Calculated properties

[DFT (r2SCAN)] GdAu₂Si₂ in I4/mmm, (100) face, 8.5-Å-thick slab: specific surface energy = 1.22 J/m²
[TM] Zr₄Al in I4/m, (001) face, 8.5-Å-thick slab (remark: doubtful: it includes the strain energy of another functional's geometry): specific surface energy = 1.83 J/m²
[DFT-PBEsol] AmI₂ in P2₁/c, (001) face, 15.2-Å-thick slab: specific surface energy = 0.30 J/m²
[PET-OMat-S (machine-learned potential)] Ge₄SeTe₃ in P2/c, (010) face, 16.5-Å-thick slab: specific surface energy = 0.15 J/m²
[r2SCAN+D3(BJ)-ATM] CaCuO₂ in Cmmm, (110) face, 13.5-Å-thick slab: specific surface energy = 1.52 J/m²
[rSCAN] CaBe₂P₂ in P-3m1, (10-11) face, 8.7-Å-thick slab (remark: doubtful: it includes the strain energy of another functional's geometry): specific surface energy = 0.51 J/m²
[DFT (LDA)] Mg₆Sn₅Bi in Immm, (001) face, 14.5-Å-thick slab (remark: doubtful: it includes the strain energy of another functional's geometry): specific surface energy = 0.58 J/m²
[PET-OMat-S (machine-learned potential)] ZrTiO₄ in P2₁, (001) face, 10.2-Å-thick slab: specific surface energy = 2.18 J/m²
[HSE12] Ag₅Cu₄ in Fmm2, (100) face, 7.8-Å-thick slab (remark: doubtful: it includes the strain energy of another functional's geometry): specific surface energy = 0.99 J/m²
[DFT-PBEsol] CoPdNi in C2/m, (001) face, 10.1-Å-thick slab: specific surface energy = 2.18 J/m²
[BLYP] YTi₂Al₄ in I4/mmm, (100) face, 6.8-Å-thick slab (remark: doubtful: it includes the strain energy of another functional's geometry): specific surface energy = 1.15 J/m²
[PET-OMat-S (machine-learned potential)] La3Pt2Si4 in C2/m, (110) surface, 7.8 Å film: specific surface energy = 1.13 J/m²
[DFT (r2SCAN)] KBS₂ in R-3c, (10-11) face, 10.7-Å-thick slab: specific surface energy = 0.20 J/m²
[DFT (r2SCAN)] Hg₅S₂Te₃ in I-4m2, (100) face, 8.9-Å-thick slab (remark: doubtful: the cells may differ in a second way, such as a distortion that only some of them made, so their differences needn't come from the stated change): specific surface energy = 0.14 J/m²
[BEEF-vdW] Ru₃Ir₂Co in P-3m1, (10-10) face, 4.6-Å-thick slab (remark: doubtful: it includes the strain energy of another functional's geometry): specific surface energy = 2.77 J/m²
[DFT (LDA)] Zr₃MoAl₂N₂ in P3m1, (11-20) face, 4.8-Å-thick slab (remark: doubtful: it includes the strain energy of another functional's geometry): specific surface energy = 2.08 J/m²
[PET-OMat-S (machine-learned potential)] Sc₃RhCo₂Ge₃ in Amm2, (010) face, 5.5-Å-thick slab: specific surface energy = 1.83 J/m²
[hybrid DFT (HSE06)] Li2ZnSiS4 in I-4, (100) surface, 13.8 Å film: specific surface energy = 0.56 J/m²
[WC] Sr₂SnO₄ in Cmce, (110) face, 7.8-Å-thick slab: specific surface energy = 1.16 J/m²
[PET-OMat-S (machine-learned potential)] Ru₂Co₃Ni₂ in R3m, (11-20) face, 6.4-Å-thick slab: specific surface energy = 2.38 J/m²
[PET-OMat-S (machine-learned potential)] CdHg₂Se₂Te in Cmc2₁, (100) face, 6.6-Å-thick slab: specific surface energy = 0.10 J/m²
[hybrid DFT (HSE06)] BaCuMnSe₃ in Cmcm, (110) face, 7.6-Å-thick slab (remark: doubtful: it includes the strain energy of another functional's geometry): specific surface energy = 0.26 J/m²
[PET-MAD-S 1.6 (machine-learned potential)] Ca₅Ga in P4/mmm, (110) face, 5.3-Å-thick slab: specific surface energy = 0.55 J/m²
[DFT (r2SCAN)] Ba8La in I4/mmm, (100) surface, 6.3 Å film: specific surface energy = 0.39 J/m²